DFT results

We ran r2SCAN+rVV10 on SnS2 (P-3m1) (1T polytype, in tension along [2-1-10], other stresses relaxed) and found that its Sn-S bond length (most elongated bond of this type) under a tensile strain of 12.5% is 2.701 angstrom and its Sn-S bond length (most elongated bond of this type) under a tensile strain of 15% is 2.730 angstrom.